Computed values

According to rSCAN, Ti2BN (space group Cmcm) has a DOS within ~0.2 eV of EF of 0.358 states/eV per atom. According to WC, AsCaLi₂P (space group I4mm) has a computed band gap of 0.00 eV. According to hybrid DFT (HSE06), CsNa2Sb (space group Fm-3m) has an average volume per atom of 32.8 A^3/atom. At the MACE-MPA-0 (machine-learned potential) level, Hf₃MgN₄ (space group I4/mmm) (remark: without LO-TO splitting) shows a highest optical phonon frequency at Γ of 451 cm^-1. At the DFT (r2SCAN) level, Br₅IK₂Mo (space group I4mm) shows a DOS within ~0.2 eV of EF of 0.283 states/eV per atom, a spin polarization around the Fermi energy of 100 % and a highest spin moment of any atom of 1.746 Bohr magnetons. At the DFT (PBEsol) level, AlAs₂Ga₃P₂ (space group Fmm2) (ε_biax = +1.5% in the (100) plane, all other strains zero) shows an E(ε) − E(0) of 5.033 meV atom⁻¹ and a mean in-plane stress σ∥ (positive = tensile) of 2.683 GPa. At the DFT (r2SCAN) level, NbPV₂ (space group Cmcm) shows a DOS within ~0.2 eV of EF of 0.547 states/eV per atom. According to HSE06+BSE, CsHgN₃O₆ (space group R3) has a binding energy Eb of the lowest-energy direct exciton of 1.789 eV and a lowest bright exciton energy of 2.936 eV.